K3NaU2Se6 (C2/m) was studied in r2SCAN+rVV10, where its calculated band gap with spin-orbit coupling equals 0.12 eV.

Within r²SCAN, AlGa2Pt4La (No. 166) is found to have a plasma frequency of 4.73 eV, a rms Fermi velocity of 7.85 ×10⁵ m/s, a resistivity times mean free path of 18.4 ×10⁻¹⁶ Ω m², a lowest plasma frequency of 2.80 eV, a highest plasma frequency of 5.44 eV and a resistivity times mean free path along best axis of 13.9 ×10⁻¹⁶ Ω m².